Computed values

Calculations on 1T-vanadium diselenide with revPBE+D3 yield a spin moment at the V site of 0.39 μB.
Calculations on Pb2(VO)3(SeO3)5 (Pnma) with RPBE (remark: it relaxed far from the starting structure) yield a spin moment at the V site of 0.67 μB.
Calculations on alpha′-V2NaO5 with DFT-PBE yield a spin moment at the V site of 0.31 μB.
With vdW-DF3-opt2, we obtain for V6O13 (hexavanadium tridecaoxide) (C2/m) a spin moment at the V site of 0.62 μB and a spin moment at the O site of 0.10 μB.